Calculated properties

Task: estimate the r2SCAN+U result for triclinic V2O2F3 (P-1).
Answer: volume 10.8 Å³/atom

Task: estimate the r2SCAN+U result for tetragonal NaLaCu2F8 (I422).
Answer: volume 13.3 Å³/atom

Task: estimate the r2SCAN+rVV10 result for rhombohedral Y8Sb3AsTe4 (R-3m).
Answer: volume 28.7 Å³/atom

Task: estimate the DFT (r2SCAN) result for RhIrCu (P63mc).
Answer: volume 13.3 Å³/atom

Task: estimate the DFT (r2SCAN) result for orthorhombic LiAc2PuS5 (Cmc21).
Answer: volume 24.4 Å³/atom

Task: estimate the DFT (r2SCAN) result for tetragonal Ti2Fe2CoIrGa2 (P-4m2).
Answer: volume 12.6 Å³/atom

Task: estimate the DFT (r2SCAN) result for tetragonal Mn5B2P (I4/mcm).
Answer: volume 9.9 Å³/atom

Task: estimate the DFT (r2SCAN) result for Ba2PoF8 (Imm2).
Answer: volume 15.2 Å³/atom

Q: What does DFT (r2SCAN) give for monoclinic Cu3Au8Al2 (C2/m)?
A: The volume is 16.7 Å³/atom.

Task: estimate the DFT (r2SCAN) result for orthorhombic Y5ZrRu6 (Immm).
Answer: volume 19.1 Å³/atom

Task: estimate the DFT (r2SCAN) result for rhombohedral Mg3Rh4Ga (R-3m).
Answer: volume 14.3 Å³/atom

Task: estimate the DFT (r2SCAN) result for rhombohedral KLi2TlF6 (R3).
Answer: volume 12.7 Å³/atom

Task: estimate the DFT (r2SCAN) result for Sr2Ca5Ag2 (Cmce).
Answer: volume 38.8 Å³/atom

Task: estimate the DFT (r2SCAN) result for KLiHg2F8 (P-1).
Answer: volume 15.0 Å³/atom

Q: What does DFT (r2SCAN) give for Hf2ZrTi3N6 (C2/m)?
A: The volume is 10.7 Å³/atom.

Q: What does DFT (r2SCAN) give for monoclinic La4In5Ge2 (P2/m)?
A: The volume is 28.6 Å³/atom.

Q: What does r2SCAN+rVV10 give for LaNpBr6 (P-6)?
A: The volume is 30.3 Å³/atom.

Q: What does DFT (r2SCAN) give for Hf2PdAl2 (P4/mbm)?
A: The volume is 17.9 Å³/atom.

Task: estimate the DFT (r2SCAN) result for orthorhombic Ni5CuGa2 (Pbam).
Answer: volume 11.2 Å³/atom

Q: What does r2SCAN+U give for monoclinic Mn2Nb3VO12 (Pc)?
A: The volume is 11.4 Å³/atom.

Q: What does DFT (r2SCAN) give for tetragonal La4Mg3Zn (P4/mmm)?
A: The volume is 30.1 Å³/atom.

Task: estimate the DFT (r2SCAN) result for tetragonal TiTa4Ir5 (P4/mmm).
Answer: volume 15.6 Å³/atom

Q: What does DFT (r2SCAN) give for CoSbTe (P213)?
A: The volume is 20.3 Å³/atom.

Q: What does r2SCAN+rVV10 give for orthorhombic K2CuCl3F (Amm2)?
A: The volume is 24.5 Å³/atom.

Q: What does DFT (r2SCAN) give for LaZn2GeN (Cmcm)?
A: The volume is 16.8 Å³/atom.

Task: estimate the DFT (r2SCAN) result for tetragonal Sc2AsO2 (I4/mmm).
Answer: volume 15.2 Å³/atom

Task: estimate the DFT (r2SCAN) result for IrPdSb4 (P21/c).
Answer: volume 22.8 Å³/atom

Q: What does DFT (r2SCAN) give for Li2CrUS4 (P2/m)?
A: The volume is 18.8 Å³/atom.

Task: estimate the r2SCAN+U result for orthorhombic Li2Cr2SnO6 (Cmce).
Answer: volume 10.8 Å³/atom

Q: What does DFT (r2SCAN) give for hexagonal LiCu6Al (P-6m2)?
A: The volume is 11.8 Å³/atom.

Task: estimate the DFT (r2SCAN) result for tetragonal Hf2Pt9Ag (P4/mmm).
Answer: volume 15.9 Å³/atom

Q: What does DFT (r2SCAN) give for rhombohedral Mn(H2PO2)2 (R-3)?
A: The volume is 15.0 Å³/atom.